In₂Mg₃S₆ (C2/m) was studied in DFT (r2SCAN), where its bulk elastic modulus equals 62 GPa.